First-principles data

Calculations on an isolated pair of neutral C and Ti atoms (lowest electronic state found, head-on collision, by centre-of-mass energy) with scalar-relativistic CCSD(T) (remark: not checked against measurements) yield a closest-approach distance at 1000 eV of 0.3263 angstrom and a closest-approach distance at 3000 eV of 0.1985 angstrom.
With scalar-relativistic r2SCAN, we obtain for a pair of neutral Ta atoms in vacuum (head-on impact, CM-frame energies, lowest electronic state obtained) (remark: not checked against measurements; lacks spin-orbit coupling, which matters here) a closest-approach distance at 1 eV of 1.743 angstrom, a closest-approach distance at 3 eV of 1.689 angstrom, a closest-approach distance at 10 eV of 1.569 angstrom, a closest-approach distance at 30 eV of 1.402 angstrom and a closest-approach distance at 100 eV of 1.180 angstrom.
With scalar-relativistic Hartree-Fock, we obtain for a pair of neutral Ar and Xe atoms in vacuum (head-on impact, CM-frame energies, lowest electronic state obtained) (remark: the same calculation in r2SCAN missed its lab check on noble gases' repulsion below 80 eV) a closest-approach distance at 1 eV of 2.796 angstrom, a closest-approach distance at 3 eV of 2.428 angstrom, a closest-approach distance at 10 eV of 2.003 angstrom, a closest-approach distance at 30 eV of 1.591 angstrom, a closest-approach distance at 100 eV of 1.197 angstrom and a closest-approach distance at 300 eV of 0.878 angstrom.
Calculations on a pair of neutral Xe and Ta atoms in vacuum (head-on impact, CM-frame energies, lowest electronic state obtained) with scalar-relativistic MP2 (remark: not checked against measurements) yield a closest-approach distance at 300 eV of 1.010 angstrom and a closest-approach distance at 1000 eV of 0.751 angstrom.
Calculations on a pair of neutral Rb and Os atoms in vacuum (head-on impact, CM-frame energies, lowest electronic state obtained) with scalar-relativistic PBE0 (remark: not checked against measurements) yield a closest-approach distance at 300 eV of 0.942 angstrom, a closest-approach distance at 1000 eV of 0.698 angstrom and a closest-approach distance at 3000 eV of 0.513 angstrom.
With scalar-relativistic ωB97M-V, we obtain for an isolated pair of neutral Cl and Co atoms (lowest electronic state found, head-on collision, by centre-of-mass energy) (remark: not checked against measurements) a closest-approach distance at 1000 eV of 0.4786 angstrom and a closest-approach distance at 3000 eV of 0.3215 angstrom.
Calculations on an isolated pair of neutral Pd and I atoms (lowest electronic state found, head-on collision, by centre-of-mass energy) with scalar-relativistic LDA (remark: not checked against measurements) yield a closest-approach distance at 1000 eV of 0.719 angstrom and a closest-approach distance at 3000 eV of 0.520 angstrom.
With scalar-relativistic CCSD(T), we obtain for a pair of neutral Si and Ba atoms in vacuum (head-on impact, CM-frame energies, lowest electronic state obtained) (remark: not checked against measurements) a closest-approach distance at 1 eV of 2.122 angstrom, a closest-approach distance at 3 eV of 1.958 angstrom, a closest-approach distance at 10 eV of 1.706 angstrom, a closest-approach distance at 30 eV of 1.441 angstrom, a closest-approach distance at 100 eV of 1.124 angstrom and a closest-approach distance at 300 eV of 0.820 angstrom.
Calculations on a pair of neutral Li and Zn atoms in vacuum (head-on impact, CM-frame energies, lowest electronic state obtained) with scalar-relativistic ωB97M-V (remark: not checked against measurements) yield a closest-approach distance at 1000 eV of 0.2661 angstrom and a closest-approach distance at 3000 eV of 0.1576 angstrom.
With scalar-relativistic PBE0, we obtain for a pair of neutral Sn and Xe atoms in vacuum (head-on impact, CM-frame energies, lowest electronic state obtained) (remark: not checked against measurements) a closest-approach distance at 1000 eV of 0.742 angstrom and a closest-approach distance at 3000 eV of 0.533 angstrom.
With scalar-relativistic Hartree-Fock, we obtain for a pair of neutral Cl and Ga atoms in vacuum (head-on impact, CM-frame energies, lowest electronic state obtained) (remark: not checked against measurements) a closest-approach distance at 1 eV of 1.657 angstrom, a closest-approach distance at 3 eV of 1.588 angstrom, a closest-approach distance at 10 eV of 1.438 angstrom, a closest-approach distance at 30 eV of 1.230 angstrom, a closest-approach distance at 100 eV of 0.948 angstrom and a closest-approach distance at 300 eV of 0.711 angstrom.
With scalar-relativistic LDA, we obtain for an isolated pair of neutral Na and La atoms (lowest electronic state found, head-on collision, by centre-of-mass energy) (remark: not checked against measurements) a closest-approach distance at 1000 eV of 0.522 angstrom and a closest-approach distance at 3000 eV of 0.3513 angstrom.